| Crystal | Symmetry | Functional | Remark | Computed band gap [eV] |
|---|---|---|---|---|
| cubic antiperovskite K3OBr | - | HSE06 | - | 2.20 |
| La3YS4 | Cmmm | r²SCAN | - | 0.00 |
| Fr2PdSe2 | No. 71 | r2SCAN+rVV10 | - | 0.99 |
| Na2SrMnBr8 | No. 10 | HSE06 | - | 0.62 |
| Li4Ag3CaF12 | No. 204 | HSE06 | - | 3.14 |
| Co3S4 | No. 12 | HSE06 | - | 1.21 |
| NiPdF6 | No. 148 | HSE06 | - | 3.36 |
| TbFe4Al9Si6 | No. 137 | r²SCAN | 4f levels left out | 0.00 |